Rb2Sr(TeO3)2 (R-3m) by HSE06 hybrid DFT => calculated least direct gap 4.87 eV, calculated band gap with spin-orbit coupling 4.82 eV, calculated least direct gap with spin-orbit coupling 4.87 eV
rhombohedral Bi2CaO6Te (R3) by r2SCAN shifted to the HSE06 gap + SOC => refractive index at 589 nm (across c) 2.50, refractive index at 589 nm (along c) 2.32
tetragonal MgPd4Pt4 (I4/mmm) by r2SCAN meta-GGA => shear modulus 70.2 GPa, Young's modulus 189 GPa, Poisson ratio 0.34, density 15 g/cm³, hydrostatic bulk modulus 202 GPa, universal anisotropy index 0.89
CrNb3S6 (P6322) by r2SCAN meta-GGA => log moment slope with log volume 0.92, hydrostatic bulk modulus 87.1 GPa
monoclinic Br4InNa3 (P2/c) by r2SCAN+rVV10 => field gradient Vzz (In) 1.03 ×10²¹ V/m², field gradient's asymmetry (In) 0.23, quadrupole coupling size (In) 19.2 MHz, highest NQR line (In) 3.19 MHz
Cm4Se7S (P1) by r2SCAN meta-GGA => energy above hull 8 meV/atom, cohesive energy 4.75 eV/atom, density 9.09 g/cm³, net moment 0.00 μB per formula unit, formation energy with spin-orbit coupling -1.743 eV/atom
Pa2C2S (C2/c) by r2SCAN meta-GGA (remark: metallic, and in good metals electrons carry most of the heat) => bulk over shear modulus 1.66, longitudinal sound speed 4.56 km/s, transverse sound speed 2.64 km/s, mean sound speed 2.93 km/s, Debye temperature 340 K, minimum lattice thermal conductivity 0.83 W/(m K)
orthorhombic F15MnNa5Zr2 (Cmcm) by r2SCAN+U => electron density of states mass 7.1 m_e, effective density of conduction states at 300 K 4.7e+20 per cm³, distance to the next conduction band of its spin 0.00 eV, hole mass 21 m_e, hole density of states mass 13 m_e, effective density of valence states at 300 K 1.2e+21 per cm³
monoclinic Cl7Rb3U (Cm) by r2SCAN+U => volume 34.6 Å³/atom
tetragonal Ca2PdSn8 (P4/mmm) by r2SCAN meta-GGA => reflectance (450 nm) 72 %, reflectance (550 nm) 78 %, reflectance (633 nm) 78 %, reflectance (650 nm) 78 %
C13H14Co (Pc) by r2SCAN+rVV10 => electron mass (along b) 2.1 m_e, electron mass (at 17° from [101]) 14 m_e
TlPbMnBr5 (C2/c) by r2SCAN+U+rVV10 shifted to the HSE06 gap => onset of direct absorption at 1 per μm 4.17 eV, calculated onset above band gap 0.16 eV, onset of direct absorption at 10 per μm 4.40 eV, direct absorption at 589 nm 0.00 per μm, efficiency of an ideal solar cell 0.5 μm thick by direct absorption 0.0 %
orthorhombic DyH3NiO7S (Pnma) by r2SCAN+U => largest spin moment within a sphere without 4f moments 1.71 μB, mean spin splitting in the top 1 eV of filled states 0.008 eV, mean spin splitting in the bottom 1 eV of empty states 0.005 eV, best other order less best altermagnet 0.0 meV per magnetic atom
CsAlP2Se7 (C2) by r2SCAN+rVV10 => mean Bader basin volume (Cs) 38.8 Å³, mean Bader basin volume (Al) 5.6 Å³, mean Bader basin volume (P) 15.0 Å³, mean Bader basin volume (Se) 34.3 Å³
monoclinic NpO10P2Ra2 (C2/m) by r2SCAN+U => energy above hull 0.0 meV/atom, density 6.11 g/cm³
monoclinic Au4Pd3Ta (C2/m) by r2SCAN meta-GGA => electrons per atom (filled shells, Ta 5d) 3.8, band centre from the Fermi level (filled shells, Ta 5d) -3.32 eV, electrons per atom (filled shells, Pd 4d) 9.3, band centre from the Fermi level (filled shells, Pd 4d) -2.97 eV, electrons per atom (filled shells, Au 5d) 9.6, band centre from the Fermi level (filled shells, Au 5d) -4.82 eV